DFT results

the gas-phase oxidative addition RhCp(CO) + HBr → RhHCpBr(CO) | ωB97X-D3(BJ) | Hirshfeld charge on the Rh in the first reactant: 0.22 e | Br-H distance (reacting bond in the second reactant): 1.42 Å | Br-H Mayer bond order (reacting bond in the second reactant): 0.99 | Hirshfeld charge on the Br in the second reactant: -0.10 e